{"compound": "Ca2YAgSe4", "space_group": "P2/m, #10", "method": "rev-vdW-DF2", "remark": "doubtful", "electron effective mass [m_0]": 0.42}
{"compound": "Al2AsSb", "space_group": "I-42d", "method": "LDA", "E_f [eV/atom]": -0.33}
{"compound": "Mo2H", "space_group": "I4_1/amd, #141", "method": "HSE06", "B_0 [GPa]": 257}
{"compound": "RhAl3", "space_group": "Cmcm", "method": "PBEsol+DMFT", "largest long-lived d-shell local moment in the paramagnetic state [Bohr magnetons]": 0.000, "instantaneous d-shell moment (maximum over sites) [Bohr magnetons]": 1.121, "quasiparticle mass enhancement": 1.029}
{"compound": "CuHfP2", "space_group": "P4/nmm, #129", "method": "vdW-DF-cx", "volume [Å³/atom]": 14.6}
{"compound": "CaCl2", "space_group": "R-3m, #166", "method": "rev-vdW-DF2", "remark": "without LO-TO splitting", "highest Γ-point phonon frequency [1/cm]": 233}
{"compound": "orthorhombic CuTe", "system": "(001) plane strained biaxially by +4.5%, remaining dimensions unchanged", "method": "r²SCAN+rVV10", "remark": "doubtful", "density of electronic states g(E) within roughly 0.2 eV on either side of the Fermi level [states/eV per atom]": 0.413}
{"compound": "ordered MgHf0.5Zr0.5Au2", "space_group": "P4/mmm, #123", "method": "LDA", "E_f [eV/atom]": -0.64}
{"compound": "HfNbAg", "space_group": "P4/nmm, #129", "method": "PBEsol", "ab-plane ρ × λ [10⁻¹⁶ Ω m²]": 7.633, "ρ_0λ along c [10⁻¹⁶ Ω m²]": 17.85, "ν (Hill average)": 0.328, "longitudinal wave speed c_L in a polycrystal [km/s]": 4.394, "aggregate shear-wave velocity V_S [km/s]": 2.225, "Debye temperature (elastic) [K]": 281.6}
{"compound": "FeOsC8O8", "space_group": "C2/m, #12", "method": "rVV10", "E_f [eV/atom]": -0.79}
{"compound": "SnTe", "space_group": "R-3m, #166", "system": "ε_biax = +0.75% in the (0001) plane", "method": "r²SCAN+rVV10", "remark": "without LO-TO splitting", "highest Γ-point phonon frequency [1/cm]": 168}
{"compound": "Zr4AgCu", "space_group": "Cmmm, #65", "method": "HSE06", "theoretical E_gap [eV]": 0.00}
{"compound": "TaNbCSe2", "space_group": "P3m1, #156", "method": "rev-vdW-DF2", "volume [Å³/atom]": 17.5}
{"compound": "Li2Pb", "space_group": "Cmcm, #63", "method": "MACE-MPA-0 (machine-learned potential)", "volume [Å³/atom]": 20.8}
{"compound": "Sc3AgZn3Si2", "space_group": "P-62m", "method": "PET-MAD-S 1.6 (machine-learned potential)", "lowest ω_opt(Γ) (< 0 if imaginary) [1/cm]": 110.7}
{"compound": "CsCl-type RuSi", "space_group": "Pm-3m", "system": "+2.25% shear strain between [110] and [001]", "method": "HSE06", "remark": "without LO-TO splitting", "highest Γ-point phonon frequency [1/cm]": 258}
{"compound": "HgSnSe", "space_group": "Cmme, #67", "system": "(001) plane strained biaxially by +2%, remaining dimensions unchanged", "method": "rVV10", "theoretical E_gap [eV]": 0.00}
{"compound": "AgGaSnSe4", "space_group": "I-4, #82", "method": "PET-OMat-S (machine-learned potential)", "volume [Å³/atom]": 28.5}
{"compound": "InAl2P2Sb", "space_group": "Cm, #8", "system": "-1.2% axial strain in the [100] direction", "method": "PET-OMat-S (machine-learned potential)", "orientation-averaged phonon thermal conductivity at room temperature [W/m·K]": 17.84, "average lattice thermal conductivity of the isotopically pure crystal at room temperature [W/m·K]": 17.95}
{"compound": "ZrWN", "space_group": "P31m, #157", "system": "constrained to the TiWN lattice", "method": "HSE06", "theoretical E_gap [eV]": 0.00}
{"compound": "Hg4SSe2Te", "space_group": "P-4m2", "method": "PET-OMat-S (machine-learned potential)", "remark": "without LO-TO splitting", "highest Γ-point phonon frequency [1/cm]": 201}
{"compound": "Ge3C", "space_group": "P3m1, #156", "system": "ε_biax = -2.4% in the (10-10) plane", "method": "TASK", "density of electronic states g(E) within roughly 0.2 eV on either side of the Fermi level [states/eV per atom]": 0.095}
{"compound": "MgZnGeS4", "space_group": "I-4, #82", "system": "+2.4% axial strain in the [110] direction", "method": "optB88-vdW", "volume [Å³/atom]": 22.2}
{"compound": "D019 WCo3", "space_group": "P63/mmc", "system": "-2% biaxial strain in the (0001) plane", "method": "PBEsol+SOC", "magnetic moment per atom [μB per atom]": 0.19}